First-principles data

monoclinic Mg3Nb2N5 (magnesium niobium nitride) (space group C2/m, No. 12) by Meep, on r²SCAN → WGP ER (λ = 193 nm) 38.7 dB, wire-grid transmittance T at λ = 193 nm 25 %
LiC6 (space group P6/mmm), spin-orbit: if heavy by r2SCAN → lowest principal value of ρe-ph at room temperature from r2SCAN with any correction for spin-orbit interaction 2.31 micro-ohm cm, ratio of worst-direction to best-direction resistivity in r2SCAN, after any SOC correction 7.68, phonon contribution to the resistivity at 77 K from Ziman's formula with the r2SCAN functional and any spin-orbit coupling (SOC) correction 0.20 micro-ohm cm, relative temperature coefficient of the electron-phonon resistivity, d(ln ρ)/dT, at room temperature 0.673 % per K, electron Drude lifetime τD at room temperature from r2SCAN, with spin–orbit correction if any 43.2 fs, ħω_p (r2SCAN, incl. any SOC correction) 5.90 eV
hexagonal HfCuSn intermetallic (space group P63mc, No. 186) by G0W0 from r²SCAN → hot-electron lifetime at 2 eV (G0W0) 5.7 fs, G0W0 electron inelastic mean free path at 2 eV 2.4 nm, G0W0 electron inelastic mean free path at 5 eV 0.9 nm, quasihole lifetime at 2 eV from one-shot GW 9.3 fs, hole λ_inel (2 eV, G₀W₀) 4.1 nm
zinc-blende CdTe (space group F-43m, No. 216), temperature: 300 by r2SCAN → κph ∥ c (300 K, BTE, r2SCAN) 6.18 W/(m·K) [experiment: thermal conductivity = 6.28 W/(m K)]
RbAlGeSiO6 (space group I41/a) by r2SCAN → theoretical density 3.22 g cm⁻³, atomization energy per atom 5.64 eV/atom
HgTaO3 (space group P41212) by r2SCAN → K0 118 GPa
MgBe4S5 (space group I-4), (312) surface by r²SCAN+rVV10 → specific surface energy 0.78 J/m^2
SbAsO4 (space group P-1) by r²SCAN+rVV10 → formation energy per atom -1.40 eV/atom
hexagonal BaMnO3 (barium manganese oxide) (space group P63cm, No. 185), (11-20) surface plane by r2SCAN → specific surface energy 0.66 J/m^2
trigonal Li3Ag2F4 (lithium silver fluoride) (space group P-3m1, No. 164) by r2SCAN → K0 85 GPa
rhombohedral V3Be7Si2 (vanadium beryllium silicide) (space group R3m, No. 160) by r2SCAN → modulus of rigidity (G) 153 GPa, elastic modulus 351 GPa
triclinic TlGa4Al3I16 (thallium gallium aluminum iodide) (space group P1, No. 1) by r2SCAN → formation energy per atom -0.65 eV/atom